Compound  Space group  System  Theory  Result
Ga2Te5  Cmc21, no. 36  -  rev-vdW-DF2  E_f -0.21 eV/atom
Ti6MoFe  I4/mmm, no. 139  +2.25% uniaxial deformation along [001]  DFT (LDA)  DOS near EF (about ±0.2 eV) 1.437 states/eV per atom